gaseous Mg(OH)(dmap), name: (1-dimethylamino-2-propoxo)(hydroxo)magnesium / ωB97X-D3(BJ) / shortest central atom–ligand distance d(Mg–O): 1.807 Å / center-to-ligand d_max(Mg–O): 1.861 Å / R_Mg–N: 2.139 Å / smallest N–Mg–O bond angle: 87 degrees / largest nitrogen–magnesium–oxygen bond angle: 113 degrees / angle between two Mg–O bonds: 160 degrees